DFT results

InGaZnO4 in the amorphous phase, Ga atom (with a share of the trapped electrons; neighbours O at 1.96, 2.04, 2.10 and 2.20 Å; nearest metal In at 2.74 Å; 3.24 Å from the defect) at interstitial H (charge -1; as a hydroxyl; nearest metals Ga at 2.5 Å, Ga at 2.7 Å, In at 2.8 Å, Ga at 3.2 Å and Zn at 3.2 Å) by r2SCAN ΔSCF (remark: not checked against measurements; a learned potential made the glass; it may ionize in a larger cell; metals trap two of the electrons, and in HSE06 such forms are almost never as stable as charge +1; includes a lasting rearrangement of the glass; without the cell's charged background, about 0.2 eV higher per unit of positive charge) → core-level Ga 2p binding-energy shift (relative to its element's mean in the defect-free film) -0.49 eV